With r2SCAN molecular dynamics, we obtain for the recoil ejection of F from the surface of Si(100)-(2×1), with one H on each dimer atom, then modified (added HF: 2.5 per nm²) (kick along the outward normal to the F atom, which has 1 F-Si bond to the surface and is outermost, 1.18 nm² cell at 0 K, one trajectory after a recoil of 5.077 eV, the departing fragment being the kicked atoms with any ligands that hung on them, less any that have broken away) (remark: may be off, as the trajectory didn't conserve energy well) a rise of the departing fragment (at 7.81 fs) of 0.53 Å, a rise of the departing fragment (at 16.73 fs) of 1.01 Å, a rise of the departing fragment (at 51.23 fs) of 1.52 Å, a rise of the departing fragment (at 67.73 fs) of 2.00 Å, a rise of the departing fragment (at 148.73 fs) of 2.51 Å and a rise of the departing fragment (at 282.23 fs) of 3.01 Å.